intermetallic Sc₂CoZn (#225) was studied in DFT-r2SCAN, where its site moments (Sc) equals -0.23 μB, its site moments (Co) equals 1.50 μB and its site moments (Zn) equals -0.06 μB.
Rb2LiMnBr6 (P-3m1) was studied in r²SCAN+U+rVV10, where its site moments (Mn) equals 4.16 μB and its site moments (Br) equals -0.05 μB.
intermetallic Pd₁₂Pt₃Au (#123) was studied in DFT-r2SCAN, where its site moments (Au) equals 0.05 μB.
the iron silicide Fe₅Si (#65) was studied in DFT-r2SCAN, where its site moments (Si) equals -0.14 μB.
Within r²SCAN+rVV10, AsEu₂Na₃Sb₂Sr (#38) is found to have a site moments (Eu) of 6.91 μB, a site moments (Sb) of -0.06 μB and a site moments (As) of -0.04 μB.
Within DFT-r2SCAN, BaCuTiSe3 (Cmcm) is found to have a site moments (Ti) of 0.90 μB.
the cerium manganese plutonium oxide CeMnPuO₆ (#102) was studied in r²SCAN+U, where its site moments (Ce) equals 0.08 μB, its site moments (Mn) equals 3.39 μB and its site moments (Pu) equals 2.77 μB.
CsNpI4 (C2/c) was studied in r²SCAN+U, where its site moments (Np) equals 3.84 μB.
Cr₃NiO₂₄P₆ (#1) was studied in r²SCAN+U, where its site moments (Ni) equals 1.00 μB.
Within DFT-r2SCAN, Fe5Co (C2/m) is found to have a site moments (Co) of 1.90 μB.
Ti6Fe5Rh (Cmmm) was studied in DFT-r2SCAN, where its site moments (Rh) equals 0.13 μB.
the zirconium zinc oxide Zr₃Zn₂O (#213) was studied in DFT-r2SCAN, where its site moments (Zr) equals 0.08 μB.
Within DFT-r2SCAN, the tin ruthenium iridium oxide SnRuIrO₆ (#102) is found to have a site moments (Ru) of 0.95 μB and a site moments (Ir) of -0.31 μB.
Within DFT-r2SCAN, Zr4IrCu (P4/mmm) is found to have a site moments (Ir) of 0.07 μB.
Within DFT-r2SCAN, intermetallic CrNi₅Rh₂ (#55) is found to have a site moments (Cr) of -2.53 μB and a site moments (Rh) of 0.53 μB.
Within r²SCAN+U+rVV10, CoSn₂F₆·6H₂O (#2) is found to have a site moments (Co) of 2.63 μB.
Within DFT-r2SCAN, Ni15PdAl4 (P4/mmm) is found to have a site moments (Pd) of 0.25 μB.
the gadolinium zirconium fluoride GdZr₂F₁₁ (#72) was studied in DFT-r2SCAN, where its site moments (Gd) equals 6.88 μB.
Within DFT-r2SCAN, intermetallic MnBe₁₂ (#139) is found to have a site moments (Mn) of 2.77 μB.
the thallium rhenium chloride Tl₆ReCl₁₂ (#148) was studied in r²SCAN+rVV10, where its site moments (Tl) equals -0.05 μB and its site moments (Re) equals 1.30 μB.
Within DFT-r2SCAN, BaNpTaO6 (P-31c) is found to have a site moments (Np) of 1.81 μB and a site moments (O) of -0.03 μB.
EuO₁₀Si₃Y₂ (#2) was studied in DFT-r2SCAN, where its site moments (Eu) equals 6.75 μB.
Within DFT-r2SCAN, η-CMn₃W₃ is found to have a site moments (W) of -0.09 μB.
Na3Li2PuO6 (C2/m) was studied in DFT-r2SCAN, where its site moments (Pu) equals 1.17 μB.
the thallium neptunium chloride TlNp₂Cl₇ (#12) was studied in r²SCAN+U, where its site moments (Np) equals 3.70 μB.
Within DFT-r2SCAN, Sc3CoSi2 (Pnma) is found to have a site moments (Co) of 0.81 μB.
the cesium potassium titanium bromide Cs₂KTiBr₆ (#71) was studied in r²SCAN+U+rVV10, where its site moments (Ti) equals 0.88 μB.
Within DFT-r2SCAN, the potassium plutonium iridium oxide KPuIrO₆ (#12) is found to have a site moments (Ir) of -0.37 μB.
the rubidium silver niobium bromide RbAgNbBr₆ (#163) was studied in r²SCAN+rVV10, where its site moments (Nb) equals 0.71 μB.
Within DFT-r2SCAN, Ta5Mn4Fe (P4/mmm) is found to have a site moments (Fe) of 1.41 μB.
Within r²SCAN+U+rVV10, Mn3IBr7 (Cm) is found to have a site moments (I) of -0.07 μB.
intermetallic Co₂Ni₂Ir₅ (#12) was studied in DFT-r2SCAN, where its site moments (Co) equals 2.07 μB and its site moments (Ni) equals 0.78 μB.